Q: What does r2SCAN+rVV10 give for wurtzite Al0.67Sc0.33N doped with Zn on 6.25% of cation sites and charge-compensated by vacancies on 2.08% of the N sites (stress-free, one quasi-random Al29Sc16Zn3N47 cell)?
A: The effective coordination number of Al is 3.9, the mean bond length of Al is 1.903 Å, the effective coordination number of Sc is 3.9, the mean bond length of Sc is 2.074 Å, the effective coordination number of Zn is 3.4 and the mean bond length of Zn is 1.998 Å.

Q: What does ωB97M-V//ωB97X-D3(BJ) give for dissociative ionization of gas-phase SbH2Br by electron impact to give SbHBr⁺ + H + 2e⁻ (remark: not checked against measurements)?
A: The thermochemical threshold energy at 0 K is 11.00 eV.

Task: estimate the B2GP-PLYP-D3(BJ)//ωB97X-D3(BJ) result for the reaction CdBr(g) → Cd(g) + Br(g) (remark: not checked against measurements).
Answer: bond dissociation energy at 0 K 1.44 eV

Q: What does optB88-vdW//rev-vdW-DF2 give for the reaction CH3CO* → CH3* + CO* on Rh(211) (remark: not checked against measurements)?
A: The reaction energy (each species adsorbed separately) is -0.56 eV.

Q: What does harmonic transition-state theory on optB88-vdW//rev-vdW-DF2 give for the reaction NiCp2* → Ni(cyclo[CCHCHCHCH])(Cp)* + H* on Ni/Si-terminated NiSi(111) precovered with 2.6 H per nm² (1.54 nm² cell) (remark: the same calculation in rev-vdW-DF2 missed its lab check on clean surfaces' barriers; any barrier to entering the layer is left out; may be too fast, as any rise to the separated fragments isn't counted)?
A: The log10 of the reaction probability per collision from the gas (300 °C, if the layer doesn't block it) is -0.1.

Q: What does r2SCAN molecular dynamics give for the recoil ejection of Al from the surface of uncovered Al(100) substrate (kick 50° from the outward normal at a random open azimuth to the Al atom, which has 8 Al-Al bonds to the surface and is outermost, 1.27 nm² cell at 0 K) (remark: this method missed its lab check on differences between elements' cohesive energies; it passes close to another atom; from the kinematics of one elastic head-on hit from behind, so not a sputtering threshold)?
A: The minimum He ion energy to give the threshold recoil is 17.2 eV, the minimum Ne ion energy to give the threshold recoil is 7.91 eV, the minimum Ar ion energy to give the threshold recoil is 8.04 eV, the minimum Kr ion energy to give the threshold recoil is 10.5 eV, the minimum Xe ion energy to give the threshold recoil is 13.7 eV and the minimum electron energy to give the threshold recoil is 87.7 keV.

Q: What does ωB97M-V//PBE0-D3(BJ) give for the gas-phase reaction Sn(NCO)4 → Sn(NCO)3 + NCO (remark: not checked against measurements)?
A: The bond dissociation enthalpy at 298 K is 347.1 kJ/mol, the Gibbs energy of reaction at 298 K and 1 bar is 302 kJ/mol, the Gibbs energy of reaction at 500 K and 1 bar is 269 kJ/mol and the Gibbs energy of reaction at 700 K and 1 bar is 237 kJ/mol.

Task: estimate the HSE result for Si-site B adjacent to a vacant N site in β-trisilicon tetranitride in P63/m, No. 176 (charge +1, spin 1/2, on the N site with 3 Si at a mean 1.73 Å, about Cs symmetry, nucleus: N with 3 Si at 1.70 to 1.76 Å, 1.7 Å from the atom with the most spin, mean of 2 alike) (remark: this charge is never the stable one).
Answer: net p spin on the atom (in its PAW sphere) 0.016 electrons

Q: What does RPBE ΔSCF on r2SCAN+rVV10 geometries give for a C atom (bonded to H, O and C, and to 2 Mo of the surface) of intact adsorbed butanal on Mo(110), with half a layer of O in threefold hollows (2×1) (coverage 0.89 per nm²) (remark: its lab check passed, but had no case like this)?
A: The core-level C 1s binding energy (from the Fermi level, calibrated to one measured line) is 284.89 eV.

Q: What does r2SCAN+rVV10 give for one CO molecule in phosphosilicate glass (PSG) with P:Si = 1:8 (Si32P4O74 model) (at one cell's bottleneck, centred 2.24 Å from the nearest atom of the undisturbed glass, closest contact C to O 2.58 Å, at the transition state) (remark: the glass is a bond-switching model; what the saddle joins is unconfirmed; the top is approximate, as no saddle converged)?
A: The harmonic wavenumber of the guest with the glass held still (highest mode) is 2140 cm-1, the harmonic wavenumber of the guest with the glass held still (2nd highest mode) is 270 cm-1, the harmonic wavenumber of the guest with the glass held still (3rd highest mode) is 260 cm-1, the harmonic wavenumber of the guest with the glass held still (4th highest mode) is 240 cm-1 and the harmonic wavenumber of the guest with the glass held still (5th highest mode) is 190 cm-1.

Task: estimate the transition-state theory on r2SCAN+rVV10 result for the reaction C4H12NSi* + H2O → C4H13NOSi + H* at a full inhibitor layer of bis(dimethylamino)dimethylsilane (bound by SiMe2(NMe2)2 + H* → SiC4H12N* + C2H7N; 2.1 per nm²) on OH-terminated amorphous SiO2 (4.1 OH nm⁻²) (1.45 nm² cell, gas at 10 Pa) (remark: this method missed its lab check on layers' densities and losses; one patch of a glass that a learned potential made; the slab has a lower form).
Answer: Arrhenius activation energy of the reaction from the adsorbed state (250 °C) 1.62 eV, log10 of the prefactor of the reaction from the adsorbed state in s⁻¹ (250 °C) 12.3, log10 of the rate constant of the reaction from the adsorbed state in s⁻¹ (250 °C) -3.2, log10 of the reverse rate constant in s⁻¹ (250 °C) 0.9 and log10 of the reaction probability per collision (250 °C) -14.0

Task: estimate the rev-vdW-DF2 result for an antiparallel bilayer of CdI2-type PbCl2 on InSe in AbbA BaC stacking (sites lettered from the bottom, anions in capitals, strained to a common lattice) (remark: not checked against measurements; sensitive to the choice of valence shells).
Answer: interlayer spacing between the facing atomic planes 2.978 Å

Task: estimate the r2SCAN+rVV10 result for the band of the antisymmetric Ga-N stretch of NH bonded to three Ga (mixed with the skeletal bend at NH bonded to three Ga; skeletal bend at Ga bonded to three N and O; 11 modes per cell) on GaN(10-10) with OH and H coadsorbed one per site on all first-layer Ga and N atoms respectively (1.0 nm² cell).
Answer: mean length of the stretching bonds 1.946 Å and Cartesian force constant between the bond's two atoms (along the bond) 8.9 eV/Å²

Q: What does r2SCAN+rVV10 give for polar o-Hf0.5Zr0.5O2 with 18.8% of the cations replaced by Fe and 4.69% of the O sites left vacant as compensation (stress-free, one quasi-random Hf13Zr13Fe6O61 cell)?
A: The mean Bader charge of Fe is 1.84 e, the mean Bader charge of Hf is 2.72 e, the mean Bader charge of Zr is 2.68 e and the mean Bader charge of O is -1.33 e.

Q: What does RPBE give for Ta_Ni at the Σ5 (310)[001] STGB of CsCl-type NiAl (one solute atom per 0.78 nm²) (remark: not checked against measurements)?
A: The Rice-Wang change in the work of separation per solute atom (negative if embrittling) (solute at its most stable site on either fracture surface) is 0.63 eV.

Q: What does GGA-PBEsol give for monoclinic (P21/c) ZrO2 with Ge on 9.38% of the cation sites (stress-free, one quasi-random Zr29Ge3O64 cell) (remark: not checked against measurements)?
A: The shortest edge of the pseudocubic cell is 5.105 Å, the middle edge of the pseudocubic cell is 5.132 Å and the longest edge of the pseudocubic cell is 5.347 Å.